Computed values

- TlGa3O4Cl4 [Fmm2]: HSE06+D3(BJ) calculated band gap 3.86 eV
- NiGeN2 [P63/mmc, hexagonal]: DFT-HSE06 calculated band gap 0.00 eV